Computed values

| Formula | Space group | Theory | Heat of formation [eV per atom] |
|---|---|---|---|
| orthorhombic Rb3FrTeSe | I212121 | r²SCAN | -1.21 |